{"formula": "Al2GaN3", "sg": "No. 156", "xc": "r2SCAN", "energy of formation [eV/atom]": -1.29}
{"formula": "O9ScV3", "sg": "No. 155", "xc": "r2SCAN", "energy of formation [eV/atom]": -2.76}
{"formula": "ordered In0.5Al0.5N", "sg": "No. 33", "xc": "r2SCAN", "energy of formation [eV/atom]": -0.85}
{"formula": "C8Zn", "sg": "No. 164", "xc": "r2SCAN+rVV10", "energy of formation [eV/atom]": 0.04}
{"formula": "LiSn2", "sg": "Pbam", "case": "no spin", "xc": "r2SCAN", "energy of formation [eV/atom]": -0.16}
{"formula": "InLiNa2P2", "sg": "No. 72", "xc": "r2SCAN+rVV10", "energy of formation [eV/atom]": -0.58}
{"formula": "ClF4Rb", "sg": "No. 140", "xc": "r2SCAN+rVV10", "energy of formation [eV/atom]": -1.59}
{"formula": "Ba4OSb2", "sg": "No. 63", "xc": "r2SCAN", "energy of formation [eV/atom]": -1.79}
{"formula": "Li7Si2", "sg": "No. 191", "xc": "r2SCAN", "energy of formation [eV/atom]": -0.21}
{"formula": "As2Ca2Mn", "sg": "No. 36", "xc": "r2SCAN", "energy of formation [eV/atom]": -1.17}
{"formula": "C3Na", "sg": "No. 164", "xc": "r2SCAN", "energy of formation [eV/atom]": 0.01}
{"formula": "RbSbF6", "sg": "R-3", "xc": "r2SCAN", "energy of formation [eV/atom]": -2.79}
{"formula": "Li7NiMo2O10", "sg": "P-1", "xc": "r2SCAN", "energy of formation [eV/atom]": -2.14}
{"formula": "Bi4SnTe7", "sg": "No. 164", "xc": "r2SCAN+rVV10", "energy of formation [eV/atom]": -0.27, "measured": "formation enthalpy = -255.8 kJ/mol (298 K, EMF)"}
{"formula": "wurtzite CdSe", "sg": "P63mc", "xc": "r2SCAN+rVV10", "energy of formation [eV/atom]": -0.73, "measured": "formation enthalpy = -34.6 kcal/mol (wurtzite, 298 K)"}
{"formula": "CaHISe", "sg": "No. 62", "xc": "r2SCAN+rVV10", "energy of formation [eV/atom]": -1.28}
{"formula": "CO3Rb2", "sg": "No. 14", "xc": "r2SCAN+rVV10", "energy of formation [eV/atom]": -1.93, "measured": "formation enthalpy = -1136 kJ/mol, or -1.9623 eV/atom (298 K)"}
{"formula": "AlInTe3", "sg": "No. 9", "xc": "r2SCAN+rVV10", "energy of formation [eV/atom]": -0.47}
{"formula": "Cl6K2RbTb", "sg": "No. 146", "xc": "r2SCAN", "energy of formation [eV/atom]": -2.44}
{"formula": "BaCd3Ge2", "sg": "No. 191", "xc": "r2SCAN", "energy of formation [eV/atom]": -0.13}
{"formula": "Mg3Ru2", "sg": "P4132", "xc": "r2SCAN", "energy of formation [eV/atom]": -0.14}
{"formula": "O6SnSr4", "sg": "No. 167", "xc": "r2SCAN", "energy of formation [eV/atom]": -2.74}
{"formula": "Ba3O5Ti", "sg": "No. 140", "xc": "r2SCAN+rVV10", "energy of formation [eV/atom]": -3.24}
{"formula": "BaCaSn2O6", "sg": "Pmc21", "xc": "HSE06", "energy of formation [eV/atom]": -2.23}